[r²SCAN+rVV10] WO2Cl2/Cu(111), clean surface, coverage 1.14 per nm², intact (remark: at best metastable, as a reacted form is lower in r2SCAN+rVV10): deformation energy of the substrate = 0.04 eV, E_def(adsorbate) = 0.05 eV, interaction energy between the distorted adsorbate and distorted surface = -0.83 eV, ΔE_c,nl on adsorption (nonlocal dispersion term) = -0.44 eV, ΔZPE of adsorption = 0.00 eV, largest harmonic wavenumber of the adsorbed species = 1027 cm^-1
[r²SCAN+rVV10] ferroelectric Pca2_1 Hf0.5Zr0.5O2(001) film sandwiched between Ti-terminated TiN(111) electrodes under short-circuit conditions, 8 cation planes thick, ordered alloy, rock-salt TiN strained to fit the film, abrupt single-domain model, polarization counted from cubic fluorite, with 1/6 O removed for each outermost cation at its top interface, polarized away from the top interface, at the interface that the polarization points away from (remark: not checked against measurements; the film became distorted at an interface): areal density of contacts between zirconium in the film and titanium in the electrode = 13.9 per nm², shortest contact distance between film Zr and electrode Ti atoms = 2.91 angstrom, average length of interfacial contacts between Zr atoms of the film and Ti atoms of the electrode = 3.43 angstrom
[r²SCAN ΔSCF on r²SCAN+rVV10 geometries] amorphous HfO2 surface at a coverage of 6.7 OH per nm², surface Hf atom (bonded to 5 O, and to F of the adsorbate; 1.3 Å below the adsorbate-free surface's top heavy atom) beside reacted F2 (split into 2 × F (on Hf)), coverage 0.84 per nm² (remark: its lab check passed, but had no case like this; one small patch, and a learned potential made the glass; other products may be lower; less sure for a transition metal in a compound): Hf 4f7/2 chemical shift referenced to the substrate's own Hf 4f7/2 line = 0.86 eV, initial-state term of ΔE_B(Hf 4f7/2) relative to the substrate line = 0.32 eV, screening component of the substrate-referenced hafnium 4f7/2 binding-energy shift = 0.54 eV
[RPBE//r²SCAN+rVV10] a-SiO2 surface with OH coverage of 4.1 nm⁻², etch step (*O)3SiF + NH3(g) → (*O)2SiF(NH2) + *OH (NH3 breaking the Si-O back bond), at the Si that starts bonded to F at 1.58, O at 1.60, O at 1.61 and O at 1.63 Å, whose 1.61 Å bond breaks, 1.45 nm² cell (remark: r2SCAN+rVV10 missed its lab check on barriers; a higher saddle may lie on the way; one patch of a glass that a learned potential made; one site of one small amorphous model; the reference surface relaxed to a lower form; the surface is metastable, as it has a lower form): activation barrier relative to the adsorbed reactants = 1.05 eV, ΔE_TS vs. isolated reactants = 0.74 eV, E_a,rev = 1.25 eV
[DFT (r2SCAN)] NbAl3 (niobium trialuminide) (I4/mmm, #139), F(i) diffusion, at the highest saddle for diffusion in three dimensions, F next to 1 Al: minimum F-Al distance = 1.69 angstrom, d(F–nearest ideal Al site) = 1.19 angstrom, jump length of F = 1.69 angstrom
[r²SCAN+rVV10] bare W(110), reaction Hf(NMe2)4 → C8H23HfN4* + H* (by C-H scission; Hf(NMe2)4 = tetrakis(dimethylamido)hafnium), 1.13 nm² cell (remark: not checked against measurements): reaction energy before product desorption, relative to the separated reactants = -4.89 eV
[LAK ΔSCF on r²SCAN geometries] amorphous InGaZnO4 (cooled at 3 K/ps), Ga atom (with a share of the trapped electrons; neighbours O at 1.86, 1.91 and 1.93 Å; nearest metal Zn at 2.54 Å; 1.45 Å from the defect) at an O vacancy (charge 0; the missing O was bonded to 1 In, 1 Ga and 2 Zn; nearest metals Ga at 1.5 Å, Zn at 1.5 Å, In at 2.2 Å, Zn at 2.5 Å and Zn at 3.6 Å) (remark: not checked against measurements; a learned potential made the glass): Ga 2p core-level shift (CLS) from the mean Ga binding energy in the pristine film = -0.53 eV
[r²SCAN+rVV10] initially bare Si0.5Ge0.5(100), with buckled dimers (p(2×2)), after adsorbing 1.6 HCl per nm², 1.23 nm² cell (remark: one random arrangement of the alloy; this method missed its lab check on level shifts): highest occupied state of the slab's upper half relative to the vacuum level = -5.46 eV, vacuum-referenced CBM projected on the upper half of the slab = -4.91 eV